r²SCAN run on an O vacancy near the interface of amorphous HfO2 on amorphous In3GaZn2O8, 2.8 Å into the amorphous In3GaZn2O8 from interface 2, total charge 0, reaction: the O vacancy + H2 → 2 H on its cations (remark: one path at one site in one model; not checked against measurements) finished: energy change from the isolated neutral site and gaseous H2 to the initial state = 0.67 eV, energy of the transition state with respect to the neutral site plus free H2 = 1.31 eV, EFS − E(site⁰) − E(H2, gas) = 0.14 eV
HSE run on regular Zn-O bond near the a-HfO2/a-InGa3Zn2O8 interface, 0.2 Å into the amorphous InGa3Zn2O8 from interface 2, total charge 0, reaction: Zn-O + H2 → Zn-H + H-O (remark: one path at one site in one model; not checked against measurements) finished: energy change from the isolated neutral site and gaseous H2 to the initial state = 1.47 eV, energy of the transition state with respect to the neutral site plus free H2 = 1.60 eV, EFS − E(site⁰) − E(H2, gas) = 0.77 eV
r²SCAN run on regular Al-O bond near the a-Al2O3/a-InGaZn4O7 interface, 1.3 Å into the amorphous Al2O3 from interface 2, total charge 0, reaction: Al-O + H2 → Al-H + H-O (remark: one path at one site in one model; not checked against measurements) finished: energy change from the isolated neutral site and gaseous H2 to the initial state = 0.49 eV, EFS − E(site⁰) − E(H2, gas) = 2.52 eV
HISS run on O vacancy near the HfO2/SiO2/Si0.75Ge0.25(001) interface (Si0.75Ge0.25 strained to Si), 0.7 Å into the amorphous SiO2 from interface 1, the upper (001) face of Si0.75Ge0.25 against SiO2, total charge 0, reaction: Si-Si + H2 → Si-H + H-Si (remark: one path at one site in one model; the reactants have a lower arrangement; not checked against measurements) finished: energy change from the isolated neutral site and gaseous H2 to the initial state = 0.45 eV